LDA (VASP, on a learned potential's structure) gives the Ru (10-12) GB (2× supercell) with interstitial S (site 2) and a host vacancy (loose site) a segregation energy per defect of -1.74 eV and a grain boundary energy of 0.874 J/m².
HSE06 (VASP, on relaxed structures, arrangements: 3) gives Si migration along C–O–Si²⁺ at the Si(001)/SiO2 interface under -10.0% strain (C substituting for another Si²⁺, model A, crossing 7, ∠Si–O–Si = 138°) a form. energy w.r.t. the atom in c-Si of 1.40 eV and an E_final − E_initial for the jump of 2.61 eV.
kinetic Monte Carlo on BEEF-vdW (Quantum ESPRESSO) predicts that oxygen on Pt_ML/Ir(111) exposed to 1000 L O2 at 350 K has an O_ads coverage of 0.00 ML.
PET-MAD (a learned potential) gives a Σ9(221) grain boundary in Cu with C in hole 1 and C in hole 3 and O for its roomy atom and S for its tight atom, in a 3-fold cell a segregation energy per defect of -0.583 eV, a grain boundary energy of 0.226 J/m² and an excess volume per unit grain boundary area of 0.867 Å.
PET-MAD (a learned potential) predicts that a Σ7 (123) boundary in copper with sulfur replacing the host atom at its largest-volume site has a segregation energy per defect of -0.349 eV, a grain boundary energy of 0.691 J/m² and an excess volume per unit grain boundary area of 0.914 Å.
r²SCAN predicts that Sb for Ge in plane 4 (site 5, with 3 Ge and 1 Si as neighbours) at a contact of amorphous Ti0.50(Si,Ge)0.50 on Si0.5Ge0.5, wide sample 6 has a volume expansion caused by the dopant of 7.75 Å^3, an energy retained once the dopant has been removed of 0.00043 eV and a size of the volume change retained after the dopant is taken out of 0.031 Å^3.
the mean of r2SCAN and BEEF-vdW gives oxygen on Pd_ML/Au(111) exposed to 1000 L O2 at 480 K an adsorption energy E_ads of the final O adatoms of -1.25 eV and an adsorption energy averaged over all adsorbed O atoms of -1.28 eV.
r2SCAN (VASP, relaxed, force limit: 0.01, spin orbit: False) gives the In-doped a-Ti0.50Si0.50/Si contact (sample 11, dopant on Si site 1 in plane 4, with 4 Si neighbors) a bulk-to-site segregation energy of -0.77 eV, a change in electron Schottky barrier height of 0.398 eV and a volume expansion caused by the dopant of 7.12 Å^3.
PET-MAD (a learned potential) gives O hopping along Ge(for Si⁴⁺)-CH2(for O)-Si⁴⁺ in amorphous SiO2, model B (across 48: Si-O-Si 164°) at +5.0% strain an E_final − E_initial for the jump of -0.451 eV and a migration energy of 1.01 eV.
a tunnelling model on r2SCAN (our DFT code, unrelaxed) predicts that Si-site S at the junction of amorphous Ti0.50(Si,Ge)0.50 with Si0.5Ge0.5 (sample no. 11, layer 2, site no. 1, local environment: 3 Ge, 1 Si) has a log base 10 of the area-specific contact resistance in Ω cm² of -9.43.
r2SCAN (VASP, on a learned potential's structure, spin orbit: False) predicts that the Si¹⁺→O→Sn jump of As (Sn replacing Si⁴⁺) in SiO2/Si(110) interface structure A (crossing no. 33, θ(Si–O–Si) = 160°) strained by +0.7% has a form. energy w.r.t. the atom in c-Si of 2.52 eV and an E_final − E_initial for the jump of -0.811 eV.
r2SCAN (VASP) gives oxygen on Pt(111) at -2% strain an energy of adsorption of oxygen at 1/4 ML surface coverage of -1.11 eV, an adsorption energy E_ads of the O added between 1/4 and 1/2 ML of -0.33 eV, an adsorption energy E_ads of the O added between 1/2 and 1 ML of 0.863 eV and an ω⊥ of adsorbed O at θ = 1/4 ML of 501 cm-1.
BEEF-vdW (Quantum ESPRESSO) predicts that O2 on O-precovered 1 ML Os/Ni(111) (3/4 ML O, +7% strain) has a dissociation barrier of O2 of 0.84 eV and a reaction energy for dissociative O2 adsorption of -2.41 eV.
PET-MAD (a learned potential) predicts that oxygen on a monolayer of Co on Ni on Cu(111) has an energy of adsorption of oxygen at 1/4 ML surface coverage of -4.42 eV, an adsorption energy E_ads of the O added between 1/4 and 1/2 ML of -3.80 eV, an adsorption energy E_ads of the O added between 1/2 and 1 ML of -2.90 eV and an ω⊥ of adsorbed O at θ = 1/4 ML of 505 cm-1.
HSE06 predicts that Si hopping along Si¹⁺-O-Si³⁺ at a Si(110)/SiO2 interface, model C (across 29: Si-O-Si 144°) at +3.2% strain has a form. energy w.r.t. the atom in c-Si of 2.29 eV, an E_final − E_initial for the jump of 0.866 eV and a migration energy of 2.24 eV.
r2SCAN (our DFT code, on VASP's structure) predicts that Si0.5Ge0.5 contacted by amorphous Ti0.33(Si,Ge)0.67 (sample 3) with P in place of Ge at site 3 of plane 2 (neighboring atoms: 1 Ge, 3 Si) has a bulk-to-site segregation energy of -0.701 eV and a change in electron Schottky barrier height of -0.580 eV.